First-principles data

According to DFT-r2SCAN, orthorhombic Ni2PtAg5 (Cmmm, No. 65) has a formation enthalpy of 0.18 eV/atom. According to DFT-HSE06, the F_i^0 defect in monoclinic Mg3CdZn2Se6 (Cm, No. 8) (pure-element reservoirs, 36-atom supercell) (remark: doubtful: it includes the strain energy of another functional's geometry) has a defect formation energy of -1.99 eV. At the EAM (force field) level, triclinic Ni3Cu2Al3 (P-1, No. 2) shows a mean atomic volume of 13.4 Å^3/atom. At the DFT-PBEsol level, tetragonal RhPt2Cu5 (I4/mmm, No. 139) shows a formation enthalpy of -0.05 eV/atom. At the vdW-DF-cx level, a sheet of GeSbTe3 shows a density of states within about 0.4 eV of the Fermi energy of 0.511 states/eV per atom. At the DFT-r2SCAN level, Hf2TaNbC4 (I4/mmm) shows a unit cell dimension a of 4.555 Å and a cell length c of 9.074 Å. At the SevenNet-l3i5 (machine-learned potential) level, the (101) surface of tetragonal IrNiCu4 (P4/mmm, No. 123) (10.1 Å thin film) shows an E_surf of 1.91 J/m^2. At the DFT-r2SCAN level, the Sc_Ti defect in tetragonal TiV5W2 (I4/mmm, No. 139) (on 1 of 4 sublattice sites) shows a substitutional energy of 1.13 eV. At the DFT-PBEsol level, trigonal WMoPtAl9 (P312, No. 149) shows a density of states within about 0.4 eV of the Fermi energy of 0.470 states/eV per atom. At the SCAN+rVV10 level, the (11-20) surface of Ga2Al3PAs4 (R3m) (6.0 Å film) shows an EA of 4.99 eV. According to DFT-PBEsol, the (110) surface of cubic Y2CuGa (Fm-3m, No. 225) (12.3 Å thin film) has an E_surf of 1.16 J/m^2. At the DFT-HSE06 level, TiMoB4 (P6/mmm) shows a density of states within about 0.4 eV of the Fermi energy of 0.282 states/eV per atom. According to DFT-PBEsol, the V_N^0 defect (site 3 of 3) in trigonal Ta4WC2N3 (P3m1, No. 156) (pure-element reservoirs, 40-atom supercell) has a defect formation energy of 4.52 eV. According to SOGGA, the (110) surface of tetragonal V3Al (P4/mmm, No. 123) (4.3 Å thin film) (remark: doubtful: it includes the strain energy of another functional's geometry) has an E_surf of 2.52 J/m^2. According to PBEsol+DMFT, the Pt_Ni defect in monoclinic Li2NiCuO4 (P2/m, No. 10) (on 1 of 4 sublattice sites) has a largest long-lived d-shell local moment in the paramagnetic state of 0.544 Bohr magnetons and a largest instantaneous d-electron local moment of 1.220 Bohr magnetons. At the MVS level, a neutral S-on-Au antisite in K2AuAsS4 (P21/m) (32-atom cell) shows a net spin magnetic moment per cell of 1.007 Bohr magnetons and a largest single-site spin moment (m_max) of 0.301 Bohr magnetons.